crystal, case, theory, remark, result
SiC, "Ag migration by the interstitial mechanism, 4H, charge +1", RPA+ on r2SCAN's orbitals, this method missed its lab check, migration barrier (within the (0 0 1) plane) 0.53 eV
polar orthorhombic HfO2, "K diffusing interstitially, 1+ charge state", r2SCAN, this method missed its lab check, migration barrier (along [1 0 0]) 1.64 eV
θ-Al2O3, "P diffusing interstitially, 5+ charge state", r2SCAN, "r2SCAN's barrier changed by +0.41 eV from the smaller supercell to the larger, so it may not be converged in the cell's size; In r2SCAN a form with the displaced host atom further from the guest, or the host further rearranged, lies up to 0.6 eV below the lowest compact form; this method missed its lab check", migration barrier (along [0 1 0]) 2.92 eV